DFT results

ωB97M-V/SMD//B3LYP-D4 predicts that the second intermediate in the aqueous cleavage of the Si-O bond of Si(OH)-O at a corner of the cube Si8O12, whose other corners bear H (a cluster model of SiO2) by acid hydrolysis with H3O⁺ (3 further explicit waters, etchant at 1 mol/L, associative path; at this point: adduct) has a Wiberg bond index (WBI) for the Si-O bond to the departing group of 0.37, an IAO atomic charge at the Si centre of 1.90 e and an IAO-derived partial atomic charge on the O being displaced of -0.84 e.

DD-RSH-CAM predicts that a W interstitial defect in Ge₄Se₃S (space group P1̄, #2) (chemically ordered alloy) has a nearest-neighbour W–S distance, charge state +4 of 2.41 Å, a nearest-neighbour W–S distance, charge state +3 of 2.41 Å, a nearest-neighbour W–S distance, charge state +2 of 2.38 Å, a nearest-neighbour W–S distance, charge state +1 of 2.40 Å, a nearest-neighbour W–Ge distance, charge state 0 of 2.45 Å and a nearest-neighbour W–Ge distance, charge state -2 of 2.48 Å.

ωB97M-V//ωB97X-D3(BJ) gives the gas-phase abstraction Al(CH3)2Cl + F → Al(CH2)(CH3)Cl + HF an Eckart tunneling coefficient of the highest-lying transition state at 100 °C of 1, an Eckart tunneling coefficient of the highest-lying transition state at 200 °C of 1, an Eckart tunneling coefficient of the highest-lying transition state at 300 °C of 1 and an Eckart tunneling coefficient of the highest-lying transition state at 400 °C of 1.

r²SCAN+rVV10//rev-vdW-DF2 predicts that the reaction cyclo[CCH2CHCHCCH2CHCH]* + O* → cyclo[CCH2CHCHCCHCHCH]* + OH* on Rh(100) (remark: not checked against measurements) has a surface reaction energy ΔE, each adsorbate in its own cell of -0.15 eV.

transition-state theory on r²SCAN+rVV10 predicts that an isolated Ta adatom on the bare NiAl(110) surface (remark: this method missed its lab check on barriers) has a per-path rate constant for hopping in the direction with the second-lowest barrier at 25 °C of 6.5e-06 s⁻¹, a per-path rate constant for hopping in the direction with the second-lowest barrier at 100 °C of 0.025 s⁻¹, a per-path rate constant for hopping in the direction with the second-lowest barrier at 250 °C of 300 s⁻¹ and a per-path rate constant for hopping in the direction with the second-lowest barrier at 400 °C of 56000 s⁻¹.

rev-vdW-DF2 gives the reaction Si2Cl6* → 2 SiCl3* on Si-terminated IrSi(011) (axes b < a < c) precovered with 19.1 Ir per nm² (lateral cell area: 1.57 nm²) (remark: this method missed its lab check on clean surfaces' barriers; DFT didn't follow the whole path; the saddle is mainly another motion than the bond's breaking; it binds differently on the clean surface; the clean surface's value is doubtful) a transition-state energy relative to that on the clean surface, both referenced to the gas phase of -0.40 eV.

HSE06 hybrid DFT gives W on a lattice site in carbon (C) (space group Fd3̄m, #227) (charge -1, spin 1/2, about D2d symmetry, nucleus: C with 4 C at 1.52 to 1.55 Å, 3.93 Å from the atom with the most spin, mean of 4 alike) an A(¹³C) principal value (smallest in magnitude) of 3.58 MHz, a middle principal component of the carbon-13 HFC tensor (ordered by magnitude) of 3.62 MHz, a largest-magnitude principal component of the carbon-13 HFC tensor of 5.81 MHz and a core contribution to A_iso(¹³C) of -0.46 MHz.

r2SCAN meta-GGA predicts that a Zn atom (neighbours O at 1.91, 2.01, 2.07 and 2.08 Å; nearest metal Ga at 3.08 Å; 2.51 Å from the defect) at interstitial H (charge +1; as a hydroxyl; nearest metals Zn at 2.5 Å, Zn at 2.5 Å, In at 2.6 Å, In at 2.7 Å and In at 2.8 Å) in amorphous phase of In-Ga-Zn-O with 1:3:2 cation stoichiometry (remark: such values missed their lab check; a learned potential made the glass) has a ⁶⁷Zn C_Q of -17.2 MHz and a ηQ of 0.76.

DFT (PBEsol) predicts that layered hexagonal (held flat) ZnO with Be on 25% of the cation sites (clamped to the wurtzite phase's (0001) plane at +2% biaxial strain, one quasi-random Zn36Be12O48 cell) (remark: not checked against measurements) has an energy difference from the wurtzite film, E − E_film(wurtzite) of 181.3 meV per formula unit.

HISS predicts that an N dangling-bond site backed by two Si with F added, close to the Si₃N₄/polar-GaN interfaces (2.7 Å from the Ga-face GaN (0001) interface (interface 1) into the amorphous Si₃N₄) (remark: one site in one model; a lower structure may be missing; the passivant doesn't stay bonded at the defect; the defect moves or rebonds away from this site; the same calculation in HSE06 missed its lab check) has an Et − Ev (0/-1), GaN of 1.43 eV and an Et − Ev (-1/-2), GaN of 2.35 eV.

ωB97M-V/C-PCM//B3LYP-D4 gives H₃O⁺-mediated In–P bond hydrolysis in In(OH)₂(H₂O)–PH₂ (InP cluster model) in aqueous solution (with 6 extra water molecules treated explicitly, 1 mol L⁻¹ etchant, via hydrolysis) (remark: this method missed its lab check; the metal has fewer neighbors than in many solids, so may react far more easily than its film; the metal may hold too few waters; ωB97M-V's barriers on metals are below measured ones) a Δ‡G at 25 °C (greatest increase from the reactants or any preceding local minimum) of 94.8 kJ mol⁻¹ and a log10 k (Eyring, per bond, k in s⁻¹, 25 °C, 1 M etchant) of -3.8.

r2SCAN meta-GGA gives Sb on Si's site next to a vacancy of Si in zinc-blende SiGe (space group F-43m) (an ordered alloy, net spin 1 μB at charge 0 and 2 μB at charge -1) (remark: the same atoms are lower as another defect; the spin is unsure; this method missed its lab check) a (0/−) defect level above the top of the valence band of 0.31 eV and a (0/−) defect level below the bottom of the conduction band of 0.46 eV.